DFT results

CoSi on Si(001), with segregated Be / DFT (r2SCAN) / interfacial energy per unit area (γ_int) 1.50 J/m2
TiB2/O-terminated diamond(100) stack / DFT (r2SCAN) / interfacial energy per unit area (γ_int) -4.33 J/m2
YGa2/ZnTe(001) stack / DFT (r2SCAN) / interfacial energy per unit area (γ_int) 0.02 J/m2
VNi2/InGaAs2(001) stack / DFT (r2SCAN) / interfacial energy per unit area (γ_int) 0.75 J/m2
TiCu/diamond(111) stack / DFT (r2SCAN) / interfacial energy per unit area (γ_int) 1.80 J/m2
ZrN/BP(001) stack / DFT (r2SCAN) / interfacial energy per unit area (γ_int) 0.80 J/m2
VRh3/GaAs(110) stack / DFT (r2SCAN) / interfacial energy per unit area (γ_int) 0.51 J/m2
TaCr2/Ge(100) stack / DFT (r2SCAN) / interfacial energy per unit area (γ_int) 0.93 J/m2
RhAs/β-Ga2O3(-201) stack / DFT (r2SCAN) / interfacial energy per unit area (γ_int) 1.59 J/m2
TaRu/GaN(000-1) stack / DFT (r2SCAN) / interfacial energy per unit area (γ_int) 0.98 J/m2
La5Si3 on InAlAs2(001) / DFT (r2SCAN) / interfacial energy per unit area (γ_int) -1.36 J/m2
ZrRu2/ZnS(001) stack / DFT (r2SCAN) / interfacial energy per unit area (γ_int) 0.16 J/m2
PdSn3/AlN(000-1) stack / DFT (r2SCAN) / interfacial energy per unit area (γ_int) 1.79 J/m2
AuGa2/Si(110) stack / DFT (r2SCAN) / interfacial energy per unit area (γ_int) 0.81 J/m2
Hf5Ge3 on Si(110) / DFT (r2SCAN) / interfacial energy per unit area (γ_int) 0.65 J/m2
YPt3/BeTe(001) stack / DFT (r2SCAN) / interfacial energy per unit area (γ_int) -0.01 J/m2
Bi/F-terminated diamond(111) stack / DFT (r2SCAN) / interfacial energy per unit area (γ_int) -5.33 J/m2
OsO2/AlN(000-1) stack / DFT (r2SCAN) / interfacial energy per unit area (γ_int) -3.59 J/m2
Au2Pb on β-Ga2O3(100) / DFT (r2SCAN) / interfacial energy per unit area (γ_int) 0.92 J/m2
Ca/BP(001) stack / DFT (r2SCAN) / interfacial energy per unit area (γ_int) -1.41 J/m2
ScGa3/AlN(000-1) stack / DFT (r2SCAN) / interfacial energy per unit area (γ_int) 1.50 J/m2
YB12/4H-SiC(000-1) stack / DFT (r2SCAN) / interfacial energy per unit area (γ_int) 1.53 J/m2
W/AlAs(110) stack / DFT (r2SCAN) / interfacial energy per unit area (γ_int) 2.01 J/m2
Mo2C on GaN(0001) / DFT (r2SCAN) / interfacial energy per unit area (γ_int) 0.97 J/m2
V3Pt/CdSe(0001) stack / DFT (r2SCAN) / interfacial energy per unit area (γ_int) 1.03 J/m2
TiTe/AlGaN2(0001) stack / DFT (r2SCAN) / interfacial energy per unit area (γ_int) -1.01 J/m2
ZrNi/α-Ga2O3(11-20) stack / DFT (r2SCAN) / interfacial energy per unit area (γ_int) -5.21 J/m2
LaC2/c-BN(110) stack / DFT (r2SCAN) / interfacial energy per unit area (γ_int) 2.55 J/m2
ZrZn2/BP(001) stack / DFT (r2SCAN) / interfacial energy per unit area (γ_int) 1.03 J/m2
Mo3Si/SiGe(110) stack / DFT (r2SCAN) / interfacial energy per unit area (γ_int) 1.38 J/m2
Nb3Te/SiGe(110) stack / DFT (r2SCAN) / interfacial energy per unit area (γ_int) 0.60 J/m2
Cd/InP(100) stack / DFT (r2SCAN) / interfacial energy per unit area (γ_int) 0.43 J/m2